| formula | case | functional | Nb–F bond distance [Å] |
|---|---|---|---|
| aqueous [NbF6]⁻ | octahedral, singlet | B3LYP-D4/C-PCM with no outer waters | 1.915 |